Simulation summary

a (001)-oriented ordered W3Ge0.5Si0.5 surface (P4mm) was studied in r2SCAN (remark: on the Si side of (001), with the saddle 0.03 eV below the gas), where its r2SCAN activation energy for H2O dissociation from the gas phase equals 0.00 eV.

ordered WTe0.5Se1.5 (R3m) was studied in r2SCAN, where its mean atomic volume equals 23.3 Å³ per atom.

Within r2SCAN, Ir2AgP2Cl (P4/nmm) is found to have a G of 25 GPa and a modulus of elasticity in tension of 64 GPa.

Within r2SCAN+rVV10, CsY12Bi9Te6 (P-31m) is found to have a net spin moment of 0.00 Bohr magnetons per atom.